Calculated properties

SnSi3O8 (Immm, no. 71) / PBE+D3 / directionally averaged hole effective mass (harmonic mean) 1.403 m_e
rhombohedral Bi (R-3m), at 3 GPa / PW91 (remark: doubtful) / DOS near EF (about ±0.2 eV) 0.060 states/eV per atom / Drude ħω_p (rms average over x, y and z) 2.236 eV / unscreened plasma energy in the basal plane 2.445 eV / Drude plasma frequency for light polarized along c 1.747 eV / orientationally averaged ρλ figure of merit 75.61 10⁻¹⁶ Ω m² / resistivity–mean free path product in the basal plane 66.07 10⁻¹⁶ Ω m²
SnPtSe4 (P2/m, no. 10) / DFT (LDA) / theoretical band gap 0.26 eV
FeSi (P63/mmc, no. 194), input structure: wurtzite (B4) / DFT-PBE (remark: doubtful) / average volume per atom 16.0 Å3/atom